Computed values

interstitial H near the interface of Al2O3 on As-terminated In0.5Ga0.5As(001) (interface 2: Al₂O₃/bottom In₀.₅Ga₀.₅As(001) face, termination: As, depth into In₀.₅Ga₀.₅As: 1.6 Å, bonded neighbors: 1 As (charge +1), 1 As (charge -1)) was studied in HISS (remark: one site in one model; its depth differs with its charge; the same calculation in HSE06 missed its lab check), where its (+1/-1) charge transition level above the VBM of In₀.₅Ga₀.₅As equals 0.69 eV.